First-principles data

Q: What does DFT-r2SCAN give for orthorhombic BaPdO2 (Cmcm, orthorhombic)?
A: The enthalpy of formation is -1.8 eV per atom.

Task: estimate the r2SCAN+rVV10 result for rhombohedral Y4AgBiS8 (R3m, rhombohedral).
Answer: phonon cutoff frequency 355 cm^-1, highest long-wavelength LO phonon frequency ω_LO 352 cm^-1, average phonon frequency ⟨ω⟩ 180 cm^-1, Debye temperature from the mean phonon frequency 346 K, largest gap in the vibrational density of states (VDOS) 24 cm^-1 and phonon zero-point energy E_ZP 33.6 meV/atom

Q: What does DFT-r2SCAN give for triclinic lithium cadmium borate (P-1, triclinic)?
A: The rms vibrational amplitude of lithium along a single axis at T = 298 K is 0.109 Å, the rms vibrational amplitude of cadmium along a single axis at T = 298 K is 0.094 Å, the rms vibrational amplitude of boron along a single axis at T = 298 K is 0.083 Å and the rms vibrational amplitude of oxygen along a single axis at T = 298 K is 0.097 Å.

Q: What does HSE06+SOC give for conduction electrons in orthorhombic Ba2Pb (Pnma, orthorhombic)?
A: The S (600 K, doping 1e+18 cm⁻³) is -175 μV/K, the S (600 K, doping 1e+19 cm⁻³) is -251 μV/K, the S (600 K, doping 1e+20 cm⁻³) is -124 μV/K and the S (600 K, doping 1e+21 cm⁻³) is -58 μV/K.

Task: estimate the r2SCAN+SOC result for orthorhombic BaYAgSe2S (Cmcm, orthorhombic).
Answer: undoped conductivity σ along lattice vector a divided by scattering time τ at 900 K 0.00026 ×10¹⁸ per Ω m s, intrinsic σ/τ along b at 900 K 0.00015 ×10¹⁸ per Ω m s and σ_cc/τ at zero doping and T = 900 K 0.00010 ×10¹⁸ per Ω m s

Q: What does r2SCAN+rVV10 give for AsTeS3 (P21/c) (remark: has imaginary modes; may be too low, without LO-TO splitting)?
A: The phonon cutoff frequency is 368 cm^-1.

Task: estimate the DFT-r2SCAN result for AuRhSnS3 (Cmcm) (at 300 K) (remark: metallic, and in good metals electrons carry most of the heat; the lattice part leaves out scattering by electrons, so may be too high).
Answer: intragranular κ_lat along the a axis (grain size 100 nm) 1.7 W m⁻¹ K⁻¹, phonon thermal conductivity in the b direction inside one 100 nm grain 0.41 W m⁻¹ K⁻¹ and c-axis lattice thermal conductivity of a single 100 nm grain 1.2 W m⁻¹ K⁻¹

Q: What does DFT-r2SCAN give for monoclinic CoCr2Se4 (C2/m, monoclinic)?
A: The distance to the convex hull is 35 meV/atom, the E_coh per atom is 3.79 eV per atom and the D_calc is 5.98 g/cm3.